At the PBEsol+DMFT level, the (1 0 0) face of orthorhombic TaNbWSi6 (tantalum niobium tungsten silicide) (space group Fmm2) (d_slab = 4.6 Å) shows a largest paramagnetic-state d-shell local moment at long times of 0.191 μB, a highest instantaneous on-site magnetic moment of the d electrons of 1.757 μB and a quasiparticle mass renormalization of 1.038.

At the PBEsol+DMFT level, orthorhombic La2NiO4 (lanthanum nickel oxide) (space group Cmce) shows a largest paramagnetic-state d-shell local moment at long times of 1.801 μB and a highest instantaneous on-site magnetic moment of the d electrons of 1.863 μB.

According to PBEsol+DMFT, orthorhombic Ir-Co compound Ir3Co(1 0 0) (space group Imm2) (d_slab = 6.7 Å) has a largest paramagnetic-state d-shell local moment at long times of 1.246 μB, a highest instantaneous on-site magnetic moment of the d electrons of 1.785 μB and a quasiparticle mass renormalization of 1.718.

According to PBEsol+DMFT, monoclinic MgVO2 (magnesium vanadium oxide) (space group C2/m) has a largest paramagnetic-state d-shell local moment at long times of 2.880 μB and a highest instantaneous on-site magnetic moment of the d electrons of 2.961 μB.

At the PBEsol+DMFT level, MgRu2Ge2 (space group I4/mmm) shows a largest paramagnetic-state d-shell local moment at long times of 0.051 μB and a highest instantaneous on-site magnetic moment of the d electrons of 1.420 μB.

At the PBEsol+DMFT level, tetragonal Y2Ni4GeAs3 (space group P-4m2) shows a largest paramagnetic-state d-shell local moment at long times of 0.068 μB and a highest instantaneous on-site magnetic moment of the d electrons of 0.983 μB.

At the PBEsol+DMFT level, a neutral Mn-on-Ti antisite in TiMnCoSn (space group F-43m) (32-atom cell) shows a largest paramagnetic-state d-shell local moment at long times of 3.211 μB and a highest instantaneous on-site magnetic moment of the d electrons of 3.431 μB.

At the PBEsol+DMFT level, the (010) surface of ZrCoSi (space group P21/m) (3.8 Å film) shows a largest paramagnetic-state d-shell local moment at long times of 0.237 μB, a highest instantaneous on-site magnetic moment of the d electrons of 1.438 μB and a quasiparticle mass renormalization of 1.218.

According to PBEsol+DMFT, the (100) surface of LaFeSi2 (space group Cmcm) (4.1 Å film) has a largest paramagnetic-state d-shell local moment at long times of 0.469 μB, a highest instantaneous on-site magnetic moment of the d electrons of 1.744 μB and a quasiparticle mass renormalization of 1.353.

According to PBEsol+DMFT, the Se_O defect (site 2 of 2) in trirutile Ta2VO6 (on 1 of 24 sublattice sites) (remark: not the ground state) has a largest paramagnetic-state d-shell local moment at long times of 2.924 μB and a highest instantaneous on-site magnetic moment of the d electrons of 3.013 μB.

At the PBEsol+DMFT level, tetragonal NiAlNO(1 0 0) (space group P4/nmm) (d_slab = 5.3 Å) shows a largest paramagnetic-state d-shell local moment at long times of 0.265 μB, a highest instantaneous on-site magnetic moment of the d electrons of 1.186 μB and a quasiparticle mass renormalization of 1.469.

At the PBEsol+DMFT level, the Ta_Ni defect in tetragonal nickel aluminum oxide (space group I4_1/amd) (on 1 of 4 sublattice sites) shows a largest paramagnetic-state d-shell local moment at long times of 1.947 μB and a highest instantaneous on-site magnetic moment of the d electrons of 1.967 μB.

At the PBEsol+DMFT level, trigonal TiSi3C4 (space group P3m1) shows a largest paramagnetic-state d-shell local moment at long times of 0.033 μB and a highest instantaneous on-site magnetic moment of the d electrons of 1.478 μB.

According to PBEsol+DMFT, a film with its surfaces parallel to the (111) planes of Hf2Co6B (hafnium cobalt boride) (slab thickness of about 9 Å, indexed in the ordered cell, Co atoms nearest the surface replaced with Fe) has a largest paramagnetic-state d-shell local moment at long times of 1.506 μB, a highest instantaneous on-site magnetic moment of the d electrons of 2.175 μB and a quasiparticle mass renormalization of 2.626.

According to PBEsol+DMFT, Mn substituting for Co (12-fold site) in GdCo9Si2 (space group I41/amd) (1 in 18) has a largest paramagnetic-state d-shell local moment at long times of 2.891 μB and a highest instantaneous on-site magnetic moment of the d electrons of 3.197 μB.

According to PBEsol+DMFT, the Pt_Ni defect in tetragonal NiIn2Te4 (nickel indium telluride) (space group I-4) (on 1 of 5 sublattice sites) has a largest paramagnetic-state d-shell local moment at long times of 0.555 μB and a highest instantaneous on-site magnetic moment of the d electrons of 1.043 μB.